DFT results

| Formula | Theory | Remark | Edge-diffusion activation barrier at the lower step edge (hop mechanism) [eV] | Activation energy for hopping down over the step edge, starting at the upper edge [eV] | Step-down diffusion barrier via atomic exchange, relative to the upper-edge site [eV] |
|---|---|---|---|---|---|
| single Mo adatom at an A step (with a square microfacet) of Mg(0001) | RPBE | the same calculation in r2SCAN+rVV10 missed its lab check on barriers; the adatom is metastable, as it's lower once it enters or rearranges the surface | 0.365 | 0.396 | 0.026 |